We ran HSE06+D3(BJ) on TiWS$_2$Te$_2$ (space group P3m1, No. 156) and found that its lowest optical-branch frequency at the BZ center (negative for an imaginary mode) is 34.50 cm^-1. When W2C (space group R-3m) is calculated with GAM, the DOS within ~0.2 eV of E$_F$ is 0.421 states/eV per atom, the average band velocity magnitude at E$_F$ is 6.412 10⁵ m/s, the directionally averaged bare plasma frequency is 6.460 eV, the bare in-plane plasma frequency ω$_p$,ab is 6.867 eV, the ħω_p,c is 5.559 eV and the ⟨ρλ⟩ (orientational average) is 8.328 10⁻¹⁶ Ω m².